DFT results

[rev-vdW-DF2] WMo3Te8 (Imm2): lattice constant a = 3.535 Å, lattice constant b = 28.14 Å, lattice constant c = 6.123 Å
[DFT-PBEsol] ordered Hf₀.₅Zr₀.₅ (No. 187), (112̄0) surface, 9.6 Å thin film (remark: doubtful: it includes the strain energy of another functional's geometry): surface energy = 1.9 J/m2
[HSE06@PBE] LiAlO2 (P41212), (001) surface, 7.8 Å film: electron affinity = 2.2 eV
[LAK] Na₂RbBO₃ (No. 59), substitutional hydrogen impurity at the oxygen site (5-fold site), H doping level: 8.33%: computed gap between filled and empty levels = 0.000 eV
[DFT-PBE] β1-trinickel silicide: mean Fermi velocity = 1.661 10⁵ m/s
[HSE06@PBE] ReIrLi₂O₆ (No. 148): computed band gap = 1.2 eV
[DFT-r2SCAN] AlZr₂HfC₄ (No. 47): formation energy = -0.6 eV/atom
[DFT-r2SCAN] 1T-titanium(IV) selenide, sheet, 2-layer-thick film: work function = 5.5 eV
[PBEsol+D3(BJ)-ATM] GaTlTeS (No. 160), sheet, 4-layer-thick film: density of states at the Fermi level = 0.250 states/eV per atom
[PBE+SOC] ordered Ta₀.₅Nb₀.₅C (No. 187), (112̄0) surface, 3.7 Å thin film: density of states within about 0.2 eV of the Fermi level = 0.304 states/eV per atom
[PET-OMat-S (machine-learned potential)] rutile stannic oxide (No. 136), (001) surface, 6.4 Å thin film: surface energy = 1.6 J/m2
[DFT-PBE] yttrium nickel borocarbide (No. 139), (100) surface, 7.0 Å thin film: density of states within about 0.2 eV of the Fermi level = 0.487 states/eV per atom
[DFT-PBE] alpha-titanium (No. 194), neutral titanium self-interstitial, 36-atom simulation cell, with respect to the elemental phases: formation energy = 2.8 eV
[PBEsol+U] CoMnEuAs₂ (No. 119) (remark: doubtful): density of states within about 0.4 eV of the Fermi level = 0.699 states/eV per atom, spin polarisation near the Fermi level = 6.44 %
[DFT-PBE] Al₅Cu₂Ni₃ (No. 123), (110) surface, 4.1 Å thin film: surface energy = 1.4 J/m2
[SCAN] ordered Si₀.₅Ge₀.₃₇₅Sn₀.₁₂₅ (No. 156), substitutional antimony impurity at the silicon site (next to 4 Si), substituted fraction x = 1/16 (remark: doubtful: it includes the strain energy of another functional's geometry): substitution energy = 0.8 eV